When the (100) surface plane of AgCuAl (space group Imm2, no. 44) (9.1-Å-thick slab) is calculated with r2SCAN+rVV10, the density of states within about 0.2 eV of the Fermi level is 0.373 states/eV per atom.
When the (101) surface plane of Ni<sub>2</sub>TlS<sub>2</sub> (space group I4/mmm, no. 139) (7.1-Å-thick slab) is calculated with LDA, the density of states within about 0.2 eV of the Fermi level is 0.942 states/eV per atom.
When the (100) surface of CaPd2As2 (space group I4/mmm) (8.6 Å film) is calculated with WC (remark: doubtful), the density of states within about 0.2 eV of the Fermi level is 0.456 states/eV per atom.
When the (11-20) surface plane of delta-WN (5.7-Å-thick slab) is calculated with PBE (remark: doubtful), the density of states within about 0.2 eV of the Fermi level is 0.315 states/eV per atom.
We ran revPBE on the (110) surface of MoGeSi (space group I4mm) (11.6 Å film) and found that its density of states within about 0.2 eV of the Fermi level is 0.547 states/eV per atom.
We ran PBE on the (110) surface plane of MgAgAs-type YAuPb (9.5-Å-thick slab) and found that its density of states within about 0.2 eV of the Fermi level is 0.481 states/eV per atom.
We ran LDA on a (100)-oriented film of Pt<sub>2</sub>GeSi (thickness ≈ 7 Å, indices referred to the ordered cell) and found that its density of states within about 0.2 eV of the Fermi level is 0.412 states/eV per atom.
We ran r²SCAN on Mn<sub>2</sub>SbPSe<sub>6</sub> (space group R3, no. 146) and found that its density of states within about 0.2 eV of the Fermi level is 0.291 states/eV per atom, its spin polarisation near the Fermi level is 98.05 % and its largest spin moment on one atom is 4.052 μB.
We ran PBEsol on CoRhAl (space group P3m1) and found that its density of states within about 0.2 eV of the Fermi level is 0.881 states/eV per atom, its mean Fermi velocity is 2.944 10⁵ m/s, its spin polarisation near the Fermi level is -35.57 % and its largest spin moment on one atom is 0.990 μB.
When the (001) surface plane of Ni<sub>3</sub>Al<sub>4</sub> (space group C2/m, no. 12) (4.6-Å-thick slab) is calculated with PBE, the density of states within about 0.2 eV of the Fermi level is 0.589 states/eV per atom.
We ran PBE on the (110) surface plane of WGeSi (space group I4mm, no. 107) (4.6-Å-thick slab) and found that its density of states within about 0.2 eV of the Fermi level is 0.925 states/eV per atom.
When NbOSe (space group P6<sub>3</sub>mc, no. 186) is calculated with PBE+D3(BJ), the density of states within about 0.2 eV of the Fermi level is 1.227 states/eV per atom.
When HfZrC<sub>2</sub> (space group P4/mmm, no. 123) is calculated with r2SCAN+SOC, the density of states within about 0.2 eV of the Fermi level is 0.119 states/eV per atom.
We ran LDA on a (110) film of Cu (about 9 Å thick, with Pd for the outermost Cu) (remark: doubtful) and found that its density of states within about 0.2 eV of the Fermi level is 0.504 states/eV per atom.
When the (0001) surface plane of MnCo<sub>2</sub> (space group P-3m1, no. 164) (11.9-Å-thick slab) is calculated with PBE (remark: doubtful), the density of states within about 0.2 eV of the Fermi level is 1.659 states/eV per atom.
When the (001) surface plane of Pd (space group Fm-3m, no. 225) (3.9-Å-thick slab) is calculated with LDA+SOC, the density of states within about 0.2 eV of the Fermi level is 1.984 states/eV per atom.
We ran LDA on SiGe (space group C2/c, no. 15) and found that its density of states within about 0.2 eV of the Fermi level is 0.156 states/eV per atom.
We ran revPBE on the (100) surface plane of CoNiGeSi (space group P2<sub>1</sub>, no. 4) (13.5-Å-thick slab) and found that its density of states within about 0.2 eV of the Fermi level is 0.529 states/eV per atom.
We ran PBEsol on the (100) surface of Co2NiAl (space group I4/mmm) (5.3 Å film) and found that its density of states within about 0.2 eV of the Fermi level is 1.442 states/eV per atom, its spin polarisation near the Fermi level is -73.95 % and its largest spin moment on one atom is 1.332 μB.
We ran PBE on the (100) surface plane of RuNiSi<sub>4</sub> (space group C2/m, no. 12) (18.8-Å-thick slab) and found that its density of states within about 0.2 eV of the Fermi level is 0.336 states/eV per atom.
When the (010) surface plane of IrPtSi<sub>2</sub> (space group P2<sub>1</sub>/m, no. 11) (7.1-Å-thick slab) is calculated with r²SCAN, the density of states within about 0.2 eV of the Fermi level is 0.413 states/eV per atom.
We ran PW91 on W<sub>3</sub>GeSi<sub>5</sub> (space group Fmm2, no. 42) (remark: doubtful) and found that its density of states within about 0.2 eV of the Fermi level is 0.109 states/eV per atom.
When TaTi<sub>2</sub>Se<sub>6</sub> (space group C2/m, no. 12) is calculated with rVV10, the density of states within about 0.2 eV of the Fermi level is 0.481 states/eV per atom.
When Al3N2As (space group Imm2) is calculated with PBE, the density of states within about 0.2 eV of the Fermi level is 0.152 states/eV per atom.
We ran PBE on the (111) surface of L12 Fe3Pt (space group Pm-3m) (4.2 Å film) and found that its density of states within about 0.2 eV of the Fermi level is 1.161 states/eV per atom, its spin polarisation near the Fermi level is -60.09 % and its largest spin moment on one atom is 2.909 μB.
We ran PBE+D3(BJ) on the (100) surface plane of AuAl (space group P2<sub>1</sub>/m, no. 11) (19.1-Å-thick slab) and found that its density of states within about 0.2 eV of the Fermi level is 0.267 states/eV per atom.
When the (010) surface plane of PtNiGeSi (space group P2<sub>1</sub>/m, no. 11) (3.5-Å-thick slab) is calculated with r²SCAN, the density of states within about 0.2 eV of the Fermi level is 0.357 states/eV per atom.
When the (110) surface plane of cubic TiH<sub>2</sub> (10.8-Å-thick slab) is calculated with r²SCAN, the density of states within about 0.2 eV of the Fermi level is 0.498 states/eV per atom.
When a (110)-oriented film of Hf<sub>2</sub>Au (roughly 9 Å in thickness, outermost Au sites occupied by Cd) is calculated with r²SCAN, the density of states within about 0.2 eV of the Fermi level is 0.967 states/eV per atom.
When the (100) surface plane of TiTaSi<sub>2</sub> (space group Immm, no. 71) (5.3-Å-thick slab) is calculated with PBE, the density of states within about 0.2 eV of the Fermi level is 0.789 states/eV per atom.
We ran LDA on Mg<sub>2</sub>CeLa (space group Fm-3m, no. 225) and found that its density of states within about 0.2 eV of the Fermi level is 3.556 states/eV per atom, its mean Fermi velocity is 0.890 10⁵ m/s, its spin polarisation near the Fermi level is 66.48 % and its largest spin moment on one atom is 0.738 μB.
We ran PBE on the (110) surface plane of HfCoSi (space group F-43m, no. 216) (10.2-Å-thick slab) and found that its density of states within about 0.2 eV of the Fermi level is 0.872 states/eV per atom and its largest spin moment on one atom is 0.000 μB.